Simulation summary

Compound  Space group  System  Theory  Remark  Voronoi atomic spin population ρ [electrons]
4H-SiC  P63mc  Ga on Si's site next to S on C's site, 4H polytype, charge 0, spin 1/2, on the hexagonal site of C and the hexagonal site of Si, about C1 symmetry, nucleus: C with 4 Si at 1.87 to 1.90 Å, 4.52 Å from the atom with the most spin  r2SCAN on HSE06 geometries  may not be the lowest state of this charge; the cell is far too small for this state; sensitive to the k-mesh  0.011